{"formula": "HfZr3O8", "sg": "Cmmm", "xc": "SevenNet-l3i5 (machine-learned potential)", "cell volume per atom [Å3/atom]": 11.3}
{"formula": "Mg3Cd2O5", "sg": "Immm", "case": "+2% biaxial strain in the (001) plane", "xc": "DFT-LDA", "hole effective mass m_h* harmonically averaged over directions [m_0]": 1.584, "strain energy [meV atom⁻¹]": 7.360, "mean in-plane stress σ_∥ (positive = tensile) [GPa]": 5.480}